According to HSE06 on r2SCAN+rVV10 geometries, monoclinic P21/c Hf0.5Zr0.5O2 (film constrained in plane to the (101) net of the polar phase, biaxially strained by +2%, own lowest-energy orientation, alloy modeled by one Hf16Zr16O64 SQS) (remark: not checked against measurements) has a HOMO offset relative to the polar Pca2_1 film, with levels aligned at the anions of -0.19 eV and a conduction-band offset relative to the polar Pca21 film (anion-aligned) of -0.04 eV.

At the HSE06 on r2SCAN+rVV10 geometries level, orthorhombic antipolar Hf0.5Zr0.5O2 (space group No. 61, Pbca) containing strontium on 3.12% of its cation sites and charge-balancing oxygen vacancies on 1.56% of its O sites (film constrained in plane to the (001) net of the polar phase, biaxially strained by -3%, own lowest-energy orientation, alloy modeled by one Zr16Hf15SrO63 SQS) (remark: not checked against measurements) shows a HOMO offset relative to the polar Pca2_1 film, with levels aligned at the anions of -0.18 eV and a conduction-band offset relative to the polar Pca21 film (anion-aligned) of 0.11 eV.

According to HSE06 on r2SCAN geometries, an In atom (bonded to 5 O; 3.98 Å from the defect) at an O vacancy holding one H (charge +1; as H on metal; the missing O was bonded to 3 In and 1 Zn; nearest metals Zn at 2.0 Å, In at 2.1 Å, In at 2.2 Å, In at 2.8 Å and In at 3.5 Å) in amorphous In-Zn oxide (In:Zn = 2:1) (remark: such values missed their lab check, which had only other elements; a learned potential made the glass; the sign means little, as η is near 1) has a QCC C_Q for In-115 of 113 MHz.

At the rev-vdW-DF2//r2SCAN+rVV10 level, the reaction B2H6(g) → BH3* + BH3* (dissociative adsorption; the two halves go to neighbouring atoms of two dimers in one row) at whichever two nearby dimer atoms give the lowest path (bare Ge and bare Ge) on clean Ge(001)-2×1 (2.56 nm² cell) (remark: r2SCAN+rVV10 missed its lab check on barriers) shows an Ea (relative to an intermediate) of 0.99 eV, a transition-state energy relative to the separated reactants of 0.56 eV, a reverse activation barrier Ea(rev) of 0.47 eV and an overall energy barrier (largest rise from any state to a later one) of 0.99 eV.

At the DFT (PBEsol) level, a single Nb adatom at a triangular-microfacet step edge (B step) on the (0001) face of Ru shows a ΔE(terrace → step foot) of -0.760 eV.

At the DFT (r2SCAN) level, an O atom (neighbours Zn at 1.97 Å (which has 4 O), In at 2.05 Å (4 O), In at 2.17 Å (6 O), Zn at 2.44 Å (5 O); 2.22 Å from the defect) at an O vacancy (charge +2; the missing O was bonded to 2 In, 1 Ga and 1 Zn; nearest metals Zn at 2.0 Å, Ga at 2.5 Å, In at 2.6 Å, In at 2.7 Å and Ga at 2.8 Å) in amorphous InGaZnO_x (In/Ga/Zn molar ratio 2/1/2) (remark: not checked against measurements; a learned potential made the glass; without the cell's charged background, about 0.2 eV higher per unit of positive charge; with the core hole its sign may differ) shows an initial-state O 1s core-level binding energy shift relative to the O average in the defect-free film of 0.08 eV and a change in the atom's initial-state O 1s binding energy on introducing the defect of 0.71 eV.

At the r2SCAN with half a core hole level, an O atom (neighbours Zn at 2.01 Å (which has 4 O), Zn at 2.02 Å (4 O), In at 2.09 Å (6 O), In at 2.57 Å (6 O)) in amorphous InGaZnO4 of low density (4.75 g/cm³) (defect-free, quenched sample 7, 1 eV broadening, energy scale calibrated to ZnO's measured peak) (remark: such values missed their lab check; a learned potential made the glass) shows an O K-edge absorption threshold (taken at a cross-section of 0.25 Mb) of 531.27 eV, a center of gravity of the O K-edge absorption from 528 to 548 eV of 538.21 eV, an energy of the 1st of 3 peaks in the oxygen K-edge X-ray absorption spectrum of 535.2 eV, an O K-edge XAS peak position (peak 2 of 3) of 537.0 eV and an E_peak (O K-edge absorption, peak 3 of 3) of 541.3 eV.

According to PW6B95-D3(BJ)//ωB97X-D3(BJ), the reactant complex of the gas-phase abstraction Zn(C2H5)2 + NH2 → Zn(CH3CH)(C2H5) + NH3 (doublet) (remark: not checked against measurements) has an enthalpy minus the summed enthalpies of the isolated reactants, all at 298 K of -96.3 kJ/mol.